Calculated properties

When a neutral Ti-on-Hf antisite defect (site 1 of 4) in Hf₄TiC₂N₃ (space group Cm) (calculated in a cell of 30 atoms) is calculated with DFT (PBEsol), the DOS near E_F (about ±0.4 eV) is 0.242 states/eV per atom.
We ran MACE-MPA-0+D3(BJ) (machine-learned potential) on a 2D sheet of HfSSe (space group C2/m) (2L) and found that its energy of cleavage is 0.4 J/m².
When an As-for-Sn substitution in SnGe₅Si₂ (space group P3m1) (site fraction 1/4) is calculated with DFT (PBEsol), the DOS near E_F (about ±0.4 eV) is 0.166 states/eV per atom.
When Al4PAs2Sb (space group R3m) is calculated with DFT (PBE), the m_h* (harmonic average over directions) is 0.261 m₀, the G_Hill is 37.59 GPa, the Hill-averaged Young's modulus is 94.37 GPa, the single-crystal elastic constant C11 is 120.2 GPa and the single-crystal elastic constant C12 is 38.38 GPa.